Simulation summary

compound; space group; case; functional; remark; result; experiment
BiIn2GaO6; R3; neutral In vacancy (site 1 of 2), 30-atom cell, from the pure elements; PET-OMat-S (machine-learned potential); -; formation energy E_f 5.38 eV; -
hafnium titanium silicide (HfTiSi4); F222; W replacing Hf (WHf), 1 in every 6 substituted; GGA-PBEsol; doubtful: it includes the strain energy of another functional's geometry; substitutional energy 0.39 eV; -
zirconia; Pca2_1; (100)-oriented surface, t_film = 5.3 Å; optB88-vdW; doubtful: it includes the strain energy of another functional's geometry; E_surf 1.47 J/m2; ZrO2 (monoclinic, P21/c): mean surface energy 3.4 J/m² (surface enthalpy, anhydrous surface, averaged over facets, calorimetry on nanoparticles)
cobalt; -; (0001)-cut slab, ~14 Å thick, outermost Co replaced by Rh; GGA-PBE; -; net magnetization 1.34 μB/atom; -
aluminum arsenide; -; (110)-oriented surface, t_film = 10.1 Å; PBEsol+D3(BJ)-ATM; -; E_vac − E_CBM 4.70 eV; AlAs (F-43m): electron affinity 3.5 eV (approximate value)
L12 Ni3Fe; Pm-3m; (111) surface, 6.0 Å film; LDA; -; net magnetization 1.19 μB/atom; -
indium gallium sulfide (InGaS2); R3m; two-dimensional crystal, N = 2 layers; PBE+D3(BJ); -; "avg. NN distance r_NN 2.447 angstrom; vertical height h between the lowest and highest atoms 12.85 angstrom; average interlayer distance d 7.902 angstrom"; -
molybdenum ditelluride; -; neutral Mo-on-Te antisite defect (MoTe) in a sheet, supercell size: 36 atoms; GGA-PBEsol; -; "vertical height h between the lowest and highest atoms 3.883 angstrom; avg. 1NN radial relaxation around the defect (+ outward, − inward) 0.287 angstrom; largest host-atom relaxation distance 0.320 angstrom"; -
cesium potassium fluoride (CsKF2); P4/mmm; -; PET-MAD-S 1.6 (machine-learned potential); doubtful: the cell and its end members may not have kept one structure; alloy formation enthalpy from the Fm-3m parent compounds CsF and KF 65.98 meV per atom; -
K3TaSb2O9; P-3m1; neutral O vacancy (next to 2 Sb), 30-atom cell, from the pure elements; GGA-PBE; doubtful: it includes the strain energy of another functional's geometry; formation energy E_f 2.27 eV; -
wurtzite silicon carbide; -; Ge replacing C (GeC), 1 in every 18 substituted; r²SCAN; -; "a 3.120 angstrom; c-axis lattice parameter 5.129 angstrom; average of the 4 shortest interatomic distances from the doping site 2.177 angstrom; volumetric strain based on volume per atom 4.638 %"; -
dicalcium cuprate; Immm; (001)-oriented surface, t_film = 12.0 Å; LDA; doubtful; average DOS within approximately ±0.2 eV of the Fermi level 0.107 states/eV per atom; -